Calculated properties

HSEsol gives rhombohedral Pt$_{7}$IrO$_{15}$F (R3, rhombohedral) a volumetric mass density of 13.08 g/cm3 and an E$_{compound}$ − E$_{competing}$ phases of 109 meV per atom.

r2SCAN meta-GGA gives Pb2Al6SnSi6O24 (P3) a formation energy per atom of -2.83 eV atom⁻¹.